Task: estimate the r2SCAN meta-GGA result for ScIrH6 (R-3m).
Answer: mean atomic volume 7.5 A^3/atom